DFT results

When InAl2As3 (space group P3m1) is calculated with r2SCAN, the C13 is 35.90 GPa, the C33 is 139.7 GPa, the C44 is 33.73 GPa, the Poisson's ratio (Hill) is 0.265, the Vickers hardness HV from an empirical formula is 5.822 GPa and the vL (polycrystal) is 5.225 km/s.

When B2AlAsSb2 (space group P3m1) is calculated with r2SCAN, the C13 is 34.21 GPa, the C33 is 213.3 GPa and the C44 is 56.31 GPa.

We ran PBE on Tl3Cl2Br (space group P-6m2) and found that its C13 is 14.20 GPa, its C33 is 32.89 GPa and its C44 is 7.55 GPa.

When TiSi2C3 (space group I-4m2) is calculated with LDA, the C13 is 147.1 GPa, the C33 is 338.2 GPa and the C44 is 67.52 GPa.

When Li2Be2CS (space group P4mm) is calculated with PBE+D3(BJ), the C13 is 30.97 GPa, the C33 is 173.8 GPa, the C44 is 44.81 GPa and the Poisson's ratio (Hill) is 0.216.

When Sc2I3Br3 (space group R3) is calculated with PBE+D3(BJ), the C13 is 3.55 GPa, the C33 is 21.40 GPa, the C44 is 5.25 GPa and the Poisson's ratio (Hill) is 0.231.

When ordered Mg0.5Zn0.5Se (space group P3m1) is calculated with PBEsol, the C13 is 36.99 GPa, the C33 is 97.44 GPa and the C44 is 15.46 GPa.

We ran PBEsol on BaAlSn (space group P-6m2) and found that its C13 is 19.93 GPa, its C33 is 54.74 GPa, its C44 is 31.04 GPa, its Poisson's ratio (Hill) is 0.206, its vL (polycrystal) is 4.026 km/s and its isotropic aggregate VS is 2.449 km/s.